DFT results

Calculations on polar orthorhombic (Pca21) Hf0.5Zr0.5O2 with Sc on 6.25% of the cation sites and compensating vacancies on 1.56% of the O sites ((111) film at -1% biaxial strain, one quasi-random Hf15Zr15Sc2O63 cell, uniform polarization reversal with the polar and spacer layers swapping roles) with r²SCAN+rVV10 (remark: this method missed its lab check; real films switch at far lower fields) yield an intrinsic coercive field from the path's steepest slope (forward) of 11.6 MV/cm and an intrinsic coercive field from the path's steepest slope (backward) of 10.8 MV/cm.